Ag3CuGe2S6 [P1, triclinic] by PET-OMAD-S (machine-learned potential) → Hill-averaged shear modulus G_H 17.02 GPa, Hill Young's modulus E_H 46.93 GPa, frequency of the highest optical mode at Γ in the computed cell 402.7 cm^-1, ΔH_mix relative to Cu2GeS3 (Imm2) and Ag2GeS3 (Imm2) 5.436 meV atom⁻¹, Poisson's ratio (Hill) 0.379, longitudinal acoustic velocity (polycrystalline average) 4.227 km/s
V2CdBr6 [C2/m] by SevenNet-l3i5+D3(BJ) (machine-learned potential) (remark: not the ground state) → Hill-averaged shear modulus G_H 10.53 GPa, Hill Young's modulus E_H 26.99 GPa, Poisson's ratio (Hill) 0.282
Ga3AlAu3CuZr4 [R3m, rhombohedral] by r2SCAN meta-GGA → Hill-averaged shear modulus G_H 57.93 GPa, Hill Young's modulus E_H 150.7 GPa, ΔH_mix relative to Zr4Au4AlGa3 (P-43m) and Zr4Cu4AlGa3 (P-43m) 9.513 meV atom⁻¹, Poisson's ratio (Hill) 0.300, longitudinal acoustic velocity (polycrystalline average) 4.818 km/s, polycrystalline transverse sound velocity 2.574 km/s
Rb2AgBr3Cl [Amm2] by PET-OMat-S (machine-learned potential) → Hill-averaged shear modulus G_H 5.01 GPa, Hill Young's modulus E_H 12.62 GPa, Poisson's ratio (Hill) 0.261
CuNbTi [P4/nmm, tetragonal] by PET-OMat-S (machine-learned potential) → Hill-averaged shear modulus G_H 35.23 GPa, Hill Young's modulus E_H 97.26 GPa, C11 177.3 GPa, C12 123.7 GPa, C13 100.3 GPa, C33 215.0 GPa
In8Sn3 [C2/m] by MACE-MPA-0 (machine-learned potential) (remark: doubtful: it relaxed to a cell whose proportions differ from the given one's by over 8%) → Hill-averaged shear modulus G_H 4.24 GPa, Hill Young's modulus E_H 12.20 GPa, Poisson's ratio (Hill) 0.440, longitudinal acoustic velocity (polycrystalline average) 2.366 km/s, polycrystalline transverse sound velocity 0.776 km/s, Debye temperature from elastic constants 87.28 K
AsPTe3 [C2/m, monoclinic] by PET-MAD-S 1.6+D3(BJ) (machine-learned potential) → Hill-averaged shear modulus G_H 19.38 GPa, Hill Young's modulus E_H 49.37 GPa, frequency of the highest optical mode at Γ in the computed cell 259.1 cm^-1, Poisson's ratio (Hill) 0.274
Pd4CuAuPt2 [I4/mmm, tetragonal] by EAM (force field) → Hill-averaged shear modulus G_H 56.45 GPa, Hill Young's modulus E_H 155.9 GPa, C11 316.9 GPa, C12 148.4 GPa, C13 193.1 GPa, C33 257.2 GPa